{"compound": "NbC", "space_group": "Fm-3m", "system": "on the lattice of VC", "method": "DFT-LDA", "density of states within about 0.2 eV of the Fermi level [states/eV per atom]": 0.286, "mean Fermi velocity [10⁵ m/s]": 9.559}
{"compound": "monoclinic GeSi2O6", "space_group": "No. 5", "system": "(001) biaxial strain, ε = +1%", "method": "DFT (PBEsol)", "remark": "doubtful", "hole mass (harmonic mean over directions) [m_e]": 3.245}
{"compound": "tetragonal Cu2LaPS2", "space_group": "No. 139", "method": "DFT (PBEsol)", "density of states within about 0.2 eV of the Fermi level [states/eV per atom]": 1.312}
{"compound": "tetragonal Pd-Au-Ag compound PdAuAg6", "space_group": "No. 123", "system": "ε_[001] = -1%, uniaxial", "method": "MS2", "calculated band gap [eV]": 0.0}
{"compound": "trigonal ordered MoS0.25Se1.75", "space_group": "No. 156", "system": "(0001) biaxial strain, ε = -0.8%", "method": "optB88-vdW", "hole mass (harmonic mean over directions) [m_e]": 1.183}
{"compound": "orthorhombic ordered Ge0.375Si0.625", "space_group": "No. 25", "system": "(001) biaxial strain, ε = +3%", "method": "AM05", "mean in-plane stress, positive in tension [GPa]": 4.021}
{"compound": "cubic Al-Mn compound AlMn", "space_group": "No. 221", "method": "DFT (PBEsol)", "remark": "not the ground state", "volume [Å³/atom]": 12}
{"compound": "Hf3SSe3Te2", "system": "sheet", "method": "DFT (PBEsol)", "work function [eV]": 4.9}
{"compound": "triclinic ordered LiAl0.25Ga0.75O2", "space_group": "No. 1", "system": "under biaxial strain of +2.4% in the (001) plane, other dimensions fixed", "method": "r2SCAN meta-GGA", "mean distance to the nearest neighbour [Å]": 1.870, "shortest distance from Al to its first shell of neighbours [Å]": 1.779, "longest distance from Al to its first shell of neighbours [Å]": 1.786}
{"compound": "matlockite (PbFCl)", "space_group": "No. 129", "method": "r2SCAN meta-GGA", "electron effective mass [m_e]": 0.44}
{"compound": "tetragonal ordered Mg0.5Zn0.5O", "space_group": "No. 115", "method": "PET-OMat-S (machine-learned potential)", "lowest optical phonon at the zone centre (negative if imaginary) [cm⁻¹]": 109.7}
{"compound": "Co3NiSi4", "space_group": "R3", "system": "+1.5% uniaxial strain along [1-100]", "method": "DFT (PBE)", "volume [Å³/atom]": 11}
{"compound": "tetragonal lutetium niobium oxide (LuNbO4)", "space_group": "No. 115", "system": "at 16 gigapascals", "method": "DFT (PBEsol)", "volume [Å³/atom]": 10}
{"compound": "ilmenite-type TiMnO3", "method": "r2SCAN meta-GGA", "calculated smallest direct gap [eV]": 1.989}
{"compound": "Mn3Co2Ni7", "space_group": "P2/m", "system": "+1.6% biaxial strain in the (001) plane, other dimensions held", "method": "MACE-MPA-0 (machine-learned potential)", "energy relative to the unstrained cell [meV/atom]": 7.700, "mean in-plane stress, positive in tension [GPa]": 6.499}
{"compound": "monoclinic cobalt platinum nickel silicide (CoPtNi2Si4)", "space_group": "No. 6", "system": "(001) biaxial strain, ε = -1.2%", "method": "r2SCAN meta-GGA", "density of states within about 0.2 eV of the Fermi level [states/eV per atom]": 0.259, "energy relative to the unstrained cell [meV/atom]": 4.065, "mean in-plane stress, positive in tension [GPa]": -4.353}